Al substituting for W at the (211) twin boundary in C11b WSi2, one solute atom per 0.85 nm² | r2SCAN meta-GGA (remark: not checked against measurements) | segregation energy from a substitutional site in bulk WSi2 (negative if bound) (most stable site): -1.54 eV
S substituting for W at the coincidence interface of tetragonal WSi2(110) with Si-terminated 3C-SiC(111), solute replacing the most open W atom, one per 0.71 nm², 4:9 surface-cell coincidence, 0.2° rotation, strain on SiC -1.7% and -2.5% | r2SCAN meta-GGA (remark: not checked against measurements; an idealized interface, with no sites tried inside the SiC; the solute relaxes over 1 Å off that site) | segregation energy from a substitutional site in bulk WSi2 (negative if bound): -4.05 eV
Cu substituting for W at the coincidence interface of tetragonal WSi2(110) with Ti-terminated TiN(111), one solute atom per 0.71 nm², matched at 4:9 surface cells, rotated by 0.2°, TiN strained by 1.2% and 0.4% | r2SCAN meta-GGA (remark: not checked against measurements; an idealized interface, with no sites tried inside the TiN) | segregation energy from a substitutional site in bulk WSi2 (negative if bound) (most stable site): -2.44 eV
W_Si substitutional defect at the coincidence-site interface of tetragonal-phase WSi2(110) and Ta-terminated WC-structured TaN(0001), substituting on the most open Si site, one antisite atom per 0.71 nm², matched at 4:9 surface cells, rotated by 0.2°, TaN strained by 3.1% and 2.3% | r2SCAN meta-GGA (remark: not checked against measurements; an idealized interface, with no sites tried inside the TaN) | segregation energy from a substitutional site in bulk WSi2 (negative if bound): -3.03 eV